| compound | space group | theory | remark | formation enthalpy [eV per atom] |
|---|---|---|---|---|
| HfZnGa | P6₃/mmc, no. 194 | vdW-DF3-opt2 | doubtful: it includes the strain energy of another functional's geometry | -0.4 |